Simulation summary

* BaHg (space group Pm-3m), r2SCAN structure: LAK resistivity–mean free path product, constant-λ approximation 14.3 ×10⁻¹⁶ Ω m²
* CuAuSn (space group I4/mmm), r2SCAN structure: r2SCAN+SOC resistivity–mean free path product for transport along a, constant-λ approximation 9.55 ×10⁻¹⁶ Ω m², (ρ₀λ)_c, constant mean free path 16.6 ×10⁻¹⁶ Ω m², resistivity scaling figure of merit ρλ (constant-λ approximation, from orientation-averaged σ) 11.1 ×10⁻¹⁶ Ω m²
* rock-salt tin arsenide: PBEsol (remark: not checked against measurements; the phonons aren't converged) resistivity–mean free path product, constant-λ approximation 9.33 ×10⁻¹⁶ Ω m²
* Li2MgPb (space group Fm-3m), r2SCAN structure: r2SCAN+SOC resistivity–mean free path product, constant-λ approximation 20.0 ×10⁻¹⁶ Ω m²
* 1T-cobalt ditelluride, r2SCAN structure: HSE06 (remark: without dispersion, so weakly bound layers or chains may lie too far apart) resistivity–mean free path product for transport along a, constant-λ approximation 13.1 ×10⁻¹⁶ Ω m², (ρ₀λ)_c, constant mean free path 28.4 ×10⁻¹⁶ Ω m², resistivity scaling figure of merit ρλ (constant-λ approximation, from orientation-averaged σ) 16.0 ×10⁻¹⁶ Ω m²
* Co4SnSb12 (space group Im-3), r2SCAN structure: r2SCAN+SOC resistivity–mean free path product, constant-λ approximation 31.9 ×10⁻¹⁶ Ω m²
* CaIr3Si7 (space group R-3c), r2SCAN structure: HSE06 resistivity–mean free path product for transport along a, constant-λ approximation 26.9 ×10⁻¹⁶ Ω m², (ρ₀λ)_c, constant mean free path 49.7 ×10⁻¹⁶ Ω m², resistivity scaling figure of merit ρλ (constant-λ approximation, from orientation-averaged σ) 31.8 ×10⁻¹⁶ Ω m²
* YNiSn (space group Pnma), r2SCAN structure, axes b < a < c: PBEsol resistivity–mean free path product for transport along a, constant-λ approximation 21.1 ×10⁻¹⁶ Ω m², b-axis ρ₀λ figure of merit in the constant-mean-free-path approximation 12.1 ×10⁻¹⁶ Ω m², (ρ₀λ)_c, constant mean free path 24.9 ×10⁻¹⁶ Ω m², resistivity scaling figure of merit ρλ (constant-λ approximation, from orientation-averaged σ) 17.6 ×10⁻¹⁶ Ω m²
* anti-CdI2-type tantalum hemicarbide, r2SCAN structure: r2SCAN resistivity–mean free path product for transport along a, constant-λ approximation 23.5 ×10⁻¹⁶ Ω m², (ρ₀λ)_c, constant mean free path 19.6 ×10⁻¹⁶ Ω m², resistivity scaling figure of merit ρλ (constant-λ approximation, from orientation-averaged σ) 22.0 ×10⁻¹⁶ Ω m²
* BaMgGe (space group P4/nmm), r2SCAN structure: HSE06 (remark: its Fermi surface is small, so slight doping could change this greatly) resistivity–mean free path product for transport along a, constant-λ approximation 150 ×10⁻¹⁶ Ω m², (ρ₀λ)_c, constant mean free path 368 ×10⁻¹⁶ Ω m², resistivity scaling figure of merit ρλ (constant-λ approximation, from orientation-averaged σ) 187 ×10⁻¹⁶ Ω m²
* KRh2P2 (space group I4/mmm), r2SCAN structure: r2SCAN resistivity–mean free path product for transport along a, constant-λ approximation 16.6 ×10⁻¹⁶ Ω m², (ρ₀λ)_c, constant mean free path 321 ×10⁻¹⁶ Ω m², resistivity scaling figure of merit ρλ (constant-λ approximation, from orientation-averaged σ) 24.2 ×10⁻¹⁶ Ω m²
* LiZnGe (space group P-6m2), r2SCAN structure: PBEsol resistivity–mean free path product for transport along a, constant-λ approximation 20.0 ×10⁻¹⁶ Ω m², (ρ₀λ)_c, constant mean free path 48.9 ×10⁻¹⁶ Ω m², resistivity scaling figure of merit ρλ (constant-λ approximation, from orientation-averaged σ) 24.9 ×10⁻¹⁶ Ω m²
* ZrCo2Si2 (space group I4/mmm): LAK (remark: not checked against measurements) resistivity–mean free path product for transport along a, constant-λ approximation 17.2 ×10⁻¹⁶ Ω m², (ρ₀λ)_c, constant mean free path 9.19 ×10⁻¹⁶ Ω m², directionally averaged resistivity–mean free path product, constant-λ approximation 13.3 ×10⁻¹⁶ Ω m²
* Ca3Hg2 (space group P4/mbm), r2SCAN structure: r2SCAN resistivity–mean free path product for transport along a, constant-λ approximation 17.2 ×10⁻¹⁶ Ω m², (ρ₀λ)_c, constant mean free path 14.5 ×10⁻¹⁶ Ω m², resistivity scaling figure of merit ρλ (constant-λ approximation, from orientation-averaged σ) 16.2 ×10⁻¹⁶ Ω m²
* SrPdSi (space group P2_13), r2SCAN structure: r2SCAN+SOC resistivity–mean free path product, constant-λ approximation 41.3 ×10⁻¹⁶ Ω m²
* Nb3Ga2 (space group P4/mbm), r2SCAN structure: r2SCAN resistivity–mean free path product for transport along a, constant-λ approximation 24.9 ×10⁻¹⁶ Ω m², (ρ₀λ)_c, constant mean free path 11.5 ×10⁻¹⁶ Ω m², resistivity scaling figure of merit ρλ (constant-λ approximation, from orientation-averaged σ) 18.0 ×10⁻¹⁶ Ω m²
* ZrPdGe (space group Pnma), r2SCAN structure, axes b < a < c: PBEsol (remark: its Fermi surface is small, so slight doping could change this greatly) resistivity–mean free path product for transport along a, constant-λ approximation 186 ×10⁻¹⁶ Ω m², b-axis ρ₀λ figure of merit in the constant-mean-free-path approximation 118 ×10⁻¹⁶ Ω m², (ρ₀λ)_c, constant mean free path 195 ×10⁻¹⁶ Ω m², resistivity scaling figure of merit ρλ (constant-λ approximation, from orientation-averaged σ) 158 ×10⁻¹⁶ Ω m²
* Li2La2Si3 (space group Cmcm), r2SCAN structure, axes a < c < b: PBEsol resistivity–mean free path product for transport along a, constant-λ approximation 58.3 ×10⁻¹⁶ Ω m², b-axis ρ₀λ figure of merit in the constant-mean-free-path approximation 136 ×10⁻¹⁶ Ω m², (ρ₀λ)_c, constant mean free path 61.6 ×10⁻¹⁶ Ω m², resistivity scaling figure of merit ρλ (constant-λ approximation, from orientation-averaged σ) 73.6 ×10⁻¹⁶ Ω m²
* SrZnSb2 (space group Pnma), r2SCAN structure, axes b < c < a: r2SCAN (remark: without dispersion, so weakly bound layers or chains may lie too far apart; its Fermi surface is small, so slight doping could change this greatly) resistivity–mean free path product for transport along a, constant-λ approximation 424 ×10⁻¹⁶ Ω m², b-axis ρ₀λ figure of merit in the constant-mean-free-path approximation 339 ×10⁻¹⁶ Ω m², (ρ₀λ)_c, constant mean free path 415 ×10⁻¹⁶ Ω m², resistivity scaling figure of merit ρλ (constant-λ approximation, from orientation-averaged σ) 389 ×10⁻¹⁶ Ω m²
* rhodium germanide (space group Pnma), r2SCAN structure, axes b < a < c: r2SCAN+SOC resistivity–mean free path product for transport along a, constant-λ approximation 33.2 ×10⁻¹⁶ Ω m², b-axis ρ₀λ figure of merit in the constant-mean-free-path approximation 7.72 ×10⁻¹⁶ Ω m², (ρ₀λ)_c, constant mean free path 19.1 ×10⁻¹⁶ Ω m², resistivity scaling figure of merit ρλ (constant-λ approximation, from orientation-averaged σ) 14.2 ×10⁻¹⁶ Ω m²
* LaNi5P3 (space group Cmcm), r2SCAN structure, axes a < c < b: HSE06 resistivity–mean free path product for transport along a, constant-λ approximation 14.9 ×10⁻¹⁶ Ω m², b-axis ρ₀λ figure of merit in the constant-mean-free-path approximation 20.2 ×10⁻¹⁶ Ω m², (ρ₀λ)_c, constant mean free path 20.5 ×10⁻¹⁶ Ω m², resistivity scaling figure of merit ρλ (constant-λ approximation, from orientation-averaged σ) 18.1 ×10⁻¹⁶ Ω m²
* Ag3Sb (space group Pmmn), r2SCAN structure, axes a < c < b: HSE06 resistivity–mean free path product for transport along a, constant-λ approximation 27.4 ×10⁻¹⁶ Ω m², b-axis ρ₀λ figure of merit in the constant-mean-free-path approximation 37.4 ×10⁻¹⁶ Ω m², (ρ₀λ)_c, constant mean free path 43.3 ×10⁻¹⁶ Ω m², resistivity scaling figure of merit ρλ (constant-λ approximation, from orientation-averaged σ) 34.8 ×10⁻¹⁶ Ω m²
* LuOs2 (space group P6_3/mmc), r2SCAN structure: r2SCAN+SOC resistivity–mean free path product for transport along a, constant-λ approximation 19.2 ×10⁻¹⁶ Ω m², (ρ₀λ)_c, constant mean free path 7.76 ×10⁻¹⁶ Ω m², resistivity scaling figure of merit ρλ (constant-λ approximation, from orientation-averaged σ) 12.9 ×10⁻¹⁶ Ω m²
* LiPt2 (space group Fd-3m), r2SCAN structure: LAK resistivity–mean free path product, constant-λ approximation 12.6 ×10⁻¹⁶ Ω m²
* Ir2P (space group Fm-3m): HSE06 (remark: not checked against measurements; the lattice has imaginary phonons at 295 K in one or more functionals) resistivity–mean free path product, constant-λ approximation 9.32 ×10⁻¹⁶ Ω m²
* LaCoSi3 (space group I4mm), r2SCAN structure: r2SCAN+SOC resistivity–mean free path product for transport along a, constant-λ approximation 17.4 ×10⁻¹⁶ Ω m², (ρ₀λ)_c, constant mean free path 19.1 ×10⁻¹⁶ Ω m², resistivity scaling figure of merit ρλ (constant-λ approximation, from orientation-averaged σ) 17.9 ×10⁻¹⁶ Ω m²
* Pt2B (space group P63/mmc), r2SCAN structure: r2SCAN+SOC (remark: the lattice has imaginary phonons at 295 K in one or more functionals) resistivity–mean free path product for transport along a, constant-λ approximation 8.70 ×10⁻¹⁶ Ω m², (ρ₀λ)_c, constant mean free path 11.7 ×10⁻¹⁶ Ω m², resistivity scaling figure of merit ρλ (constant-λ approximation, from orientation-averaged σ) 9.51 ×10⁻¹⁶ Ω m²
* VIr3 (space group Pm-3m): r2SCAN (remark: not checked against measurements) resistivity–mean free path product, constant-λ approximation 10.7 ×10⁻¹⁶ Ω m²
* SrIrGe3 (space group I4mm), r2SCAN structure: r2SCAN resistivity–mean free path product for transport along a, constant-λ approximation 24.3 ×10⁻¹⁶ Ω m², (ρ₀λ)_c, constant mean free path 14.3 ×10⁻¹⁶ Ω m², resistivity scaling figure of merit ρλ (constant-λ approximation, from orientation-averaged σ) 19.7 ×10⁻¹⁶ Ω m²
* YRhSi (space group Pnma), r2SCAN structure, axes b < a < c: r2SCAN+SOC resistivity–mean free path product for transport along a, constant-λ approximation 29.6 ×10⁻¹⁶ Ω m², b-axis ρ₀λ figure of merit in the constant-mean-free-path approximation 15.6 ×10⁻¹⁶ Ω m², (ρ₀λ)_c, constant mean free path 28.0 ×10⁻¹⁶ Ω m², resistivity scaling figure of merit ρλ (constant-λ approximation, from orientation-averaged σ) 22.5 ×10⁻¹⁶ Ω m²
* YPdGa2 (space group Cmcm), r2SCAN structure, axes a < c < b: r2SCAN resistivity–mean free path product for transport along a, constant-λ approximation 14.0 ×10⁻¹⁶ Ω m², b-axis ρ₀λ figure of merit in the constant-mean-free-path approximation 17.6 ×10⁻¹⁶ Ω m², (ρ₀λ)_c, constant mean free path 16.4 ×10⁻¹⁶ Ω m², resistivity scaling figure of merit ρλ (constant-λ approximation, from orientation-averaged σ) 15.8 ×10⁻¹⁶ Ω m²
* Hf5NiSb3 (space group P6_3/mcm), r2SCAN structure: PBEsol resistivity–mean free path product for transport along a, constant-λ approximation 35.1 ×10⁻¹⁶ Ω m², (ρ₀λ)_c, constant mean free path 8.86 ×10⁻¹⁶ Ω m², resistivity scaling figure of merit ρλ (constant-λ approximation, from orientation-averaged σ) 17.7 ×10⁻¹⁶ Ω m²